DFT results

monoclinic PdAg2Au2(31-1) [No. 12], slab: large / r2SCAN / ΔE_H* (r2SCAN): -0.16 eV / ΔE_S* (r2SCAN): -0.686 eV / E_ads(H) − E_ads(S) (r2SCAN): 0.53 eV
tetragonal Si2BP [No. 122] / HSE06 / calculated lowest direct bandgap: 0.94 eV
rhombohedral Cs2PdAg2 [No. 166] / r²SCAN+rVV10 / formation energy: 0.01 eV atom⁻¹
Hf4N [Pm-3m] / r2SCAN / E_surf for the lowest-energy termination of the most easily formed face in the N-rich limit: 1.71 J/m2 / Φ (lowest-energy face, lowest-energy termination, N-rich limit): 3.51 eV